* the reaction MoO(CH2CHCH2)* → MoO* + CH2CHCH2* on Mo(321): harmonic transition-state theory on RPBE//rev-vdW-DF2 log10 of the forward rate constant in s⁻¹ (200 °C) 7.3, log10 of the forward rate constant in s⁻¹ (300 °C) 8.3, log10 of the forward rate constant in s⁻¹ (400 °C) 9.1, log10 of the backward rate constant in s⁻¹ (300 °C, per site at unit coverages) 3.5